Computed values

We ran ωB97X-D3(BJ) on gaseous Ir(NH3)⁺ (triplet, cation of: ammineiridium) and found that its zero-point vibrational energy (ZPVE) is 1.077 eV, its lowest harmonic frequency is 500 cm-1 and its highest harmonic frequency ω$_{max}$ is 3540 cm-1.